According to revTPSS, a neutral B vacancy (site 1 of 3) in hP12-WB2 (space group P63/mmc) (48-atom cell) has a DOS near EF (about ±0.4 eV) of 0.299 states/eV per atom.
According to rev-vdW-DF2, a neutral silicon vacancy (next to 2 C) in Si₂CGe (space group Pmm2) (32-atom simulation cell) has a DOS near EF (about ±0.4 eV) of 0.197 states/eV per atom.
According to PBEsol, an aluminum substitutional on silicon (next to 3 Ge, 5 Mo and 2 Si) in Mo₃GeSi₅ (space group Fmm2) (on 1 of 15 sublattice sites) has a DOS near EF (about ±0.4 eV) of 0.215 states/eV per atom.
At the RPBE level, BaSc₄Si₃ (space group P4/mmm) shows a DOS near EF (about ±0.4 eV) of 0.751 states/eV per atom.
According to r²SCAN, Cu substituting for Co (site 1 of 2) in Co2Si (space group Pnma) (1 in 16) has a DOS near EF (about ±0.4 eV) of 0.572 states/eV per atom, a spin polarisation in the vicinity of the Fermi level of -29.19 %, a total spin magnetic moment of the cell of 11.14 μB and a largest atomic spin magnetic moment of 1.147 μB.
At the GFN1-xTB (tight binding) level, NbWS₃Se (space group P3m1) shows a DOS near EF (about ±0.4 eV) of 0.529 states/eV per atom.
At the r²SCAN level, a phosphorus substitutional on carbon (next to 3 Si) in NbSiC₂ (space group P3m1) (on 1 of 16 sublattice sites) shows a DOS near EF (about ±0.4 eV) of 0.263 states/eV per atom.
At the PBEsol level, a nickel substitutional on ruthenium in filled skutterudite LaRu₄P₁₂ (on 1 of 8 sublattice sites) shows a DOS near EF (about ±0.4 eV) of 0.137 states/eV per atom.
According to PW91, TiRuO₄ (space group I4₁md) has a DOS near EF (about ±0.4 eV) of 0.462 states/eV per atom.
At the PBEsol level, a neutral Te vacancy (next to 2 Li, 3 Ta and 7 Te) in LiAgTa2Te6 (space group C2/m) (30-atom cell) shows a DOS near EF (about ±0.4 eV) of 0.305 states/eV per atom.
At the PBEsol level, a silicon substitutional on aluminum (6-fold site) in Co₂GaAl₂ (space group P3m1) (on 1 of 12 sublattice sites) shows a DOS near EF (about ±0.4 eV) of 0.698 states/eV per atom.
According to PBEsol, hexagonal PtPb has a DOS near EF (about ±0.4 eV) of 0.452 states/eV per atom.
At the r²SCAN level, Hf (space group Cmcm) shows a DOS near EF (about ±0.4 eV) of 0.745 states/eV per atom.
According to PBE, TaNbTiVSe₈ (space group P1̄) has a DOS near EF (about ±0.4 eV) of 0.555 states/eV per atom, a spin polarisation in the vicinity of the Fermi level of 31.35 % and a largest atomic spin magnetic moment of 1.457 μB.
At the PBE level, NbWMoC₃ (space group P3m1) shows a DOS near EF (about ±0.4 eV) of 0.386 states/eV per atom.
According to PBEsol, ordered CdS₀.₇₅Se₀.₂₅ (space group R3̄m) has a DOS near EF (about ±0.4 eV) of 0.106 states/eV per atom.
At the PBE level, Zr substituting for Hf in rock-salt HfN (space group Fm-3m) (12.5% Zr) shows a DOS near EF (about ±0.4 eV) of 0.291 states/eV per atom.
According to r²SCAN, AlTaCSi (space group R3m) has a DOS near EF (about ±0.4 eV) of 0.260 states/eV per atom.
According to optB88-vdW, a zinc substitutional on silver (site 2 of 2) in Ag₃In (space group Cmmm) (+0.5% (110) epitaxial strain, dopant fraction 1/24) has a DOS near EF (about ±0.4 eV) of 0.293 states/eV per atom.
At the PBE level, cubic BaMoO₃ shows a DOS near EF (about ±0.4 eV) of 0.414 states/eV per atom.
According to PBEsol, Bi substituting for Co in MgCoO2 (space group R-3m) (25% Bi) has a DOS near EF (about ±0.4 eV) of 0.335 states/eV per atom, a spin polarisation in the vicinity of the Fermi level of -99.92 %, a total spin magnetic moment of the cell of 8 μB and a largest atomic spin magnetic moment of 2.368 μB.
According to PBEsol, ZrTaC₂ (space group P4/mmm) (remark: doubtful) has a DOS near EF (about ±0.4 eV) of 0.286 states/eV per atom and a TaC–ZrC mixing energy (Fm3̄m endmembers as reference) of -6.027 meV atom⁻¹.
According to PBE+D3(BJ), a neutral molybdenum vacancy (site 1 of 2) in NbMo₃S₈ (space group P6̄m2) (36-atom simulation cell) has a DOS near EF (about ±0.4 eV) of 0.409 states/eV per atom.
At the PBE level, Ca substituting for Sr in SrGa2 (space group P6/mmm) (1 in 8) shows a DOS near EF (about ±0.4 eV) of 0.454 states/eV per atom.
According to PBEsol, a neutral nitrogen vacancy in Nb₂CN (space group R3̄m) (28-atom simulation cell) has a DOS near EF (about ±0.4 eV) of 0.341 states/eV per atom.
According to vdW-DF-cx, a gallium substitutional on silicon in WTiSi₂ (space group P6̄m2) (Ga doping level: 5.56%) has a DOS near EF (about ±0.4 eV) of 0.513 states/eV per atom.
At the LDA level, a neutral sulfur-on-tungsten antisite (site 1 of 2) in NbW₂MoS₈ (space group Pmm2) (24-atom simulation cell) shows a DOS near EF (about ±0.4 eV) of 0.189 states/eV per atom.
According to r²SCAN, CrPAs (space group C2/m) has a DOS near EF (about ±0.4 eV) of 0.290 states/eV per atom.
According to rev-vdW-DF2, RuPtAl₂ (space group Fm3̄m) has a DOS near EF (about ±0.4 eV) of 0.362 states/eV per atom.
According to r²SCAN, Al substituting for Si (next to 4 Ge, 2 Si, 4 Ti and 2 W) in WTi3Si3Ge (space group Pm) (8.33% Al) has a DOS near EF (about ±0.4 eV) of 0.525 states/eV per atom.
At the PBEsol level, a silicon substitutional on phosphorus in Y₂PCl₃ (space group P4/mmm) (on 1 of 4 sublattice sites) (remark: doubtful) shows a DOS near EF (about ±0.4 eV) of 0.197 states/eV per atom.
According to GFN1-xTB (tight binding), Al substituting for Ge (next to 4 Ge) in SiGe5C2 (space group P-42m) (1 in 20) has a DOS near EF (about ±0.4 eV) of 0.181 states/eV per atom.